DFT results

LaRhPdGa2 (P4/nmm) | r²SCAN | distance between the nearest rhodium and gallium atoms: 2.49 angstrom | distance between the nearest palladium and gallium atoms: 2.53 angstrom | distance between the nearest lanthanum and rhodium atoms: 3.25 angstrom
Ti2V2Co (I4/mmm) | r²SCAN | minimum V–V interatomic distance: 2.51 angstrom | distance between the nearest titanium and cobalt atoms: 2.60 angstrom